Computed values

Crystal & Case & Method & Remark & Shift of the vacuum level by the adsorbate (relative to the adsorbate-free surface) [eV] \\
\hline
bare β-Ga2O3(010) & reacted hexafluorobutadiene (split into F (on Ga) and C4F5 (on Ga and O)), coverage 0.73 per nm² & r2SCAN on r2SCAN+rVV10 geometries & the surface is metastable, as it has a lower form; other products may be lower & 0.68 \\
hydroxylated anatase TiO$_2$(001) at a terminal OH coverage of 4.7 nm⁻² & intact adsorbed acetylacetone (enol), adsorbate coverage of 0.78 per nm² & r2SCAN on r2SCAN+rVV10 geometries & the real surface's full reconstruction is left out & -0.96 \\
GaAs(110) with 1 ML of OH on Ga and 1 ML of H on As (1 ML = one per top-layer atom of that element) & adsorbed product of the step O-H* + TiCl4 → O-TiCl3* + HCl, adsorbate coverage of 0.74 per nm² & r2SCAN on r2SCAN+rVV10 geometries & the surface is metastable, as it has a lower form; the product may have lower forms & 0.31 \\
F-covered AlN(0001) (3 F per 4 topmost Al) & intact adsorbed WF6, adsorbate coverage of 1.00 per nm² & r2SCAN on r2SCAN+rVV10 geometries & the slab has an unscreened polarization field; a bond of the surface opens & 0.20 \\
hydroxylated monoclinic HfO2(001), with 7.6 bridging OH per nm² & adsorbed product of the step O-H* + (O)2HfCl2* → (O)3HfCl* + HCl (earlier: HfCl4 binds at O-H and loses Cl as HCl, then the grafted group loses Cl as HCl to another O-H), coverage 0.95 per nm² & r2SCAN on r2SCAN+rVV10 geometries & the product may have lower forms & 0.87 \\